Calculated properties

compound  case  functional  remark  energy change on moving the solute from a substitutional site in bulk Cu to the segregation site [eV]
P at the Σ3 symmetric tilt boundary with (112) boundary plane and [1-10] tilt axis in fcc Cu  substituting for Cu 1.1 Å from the boundary plane, one solute atom per 0.63 nm²  r2SCAN meta-GGA  this method missed its lab check  -0.32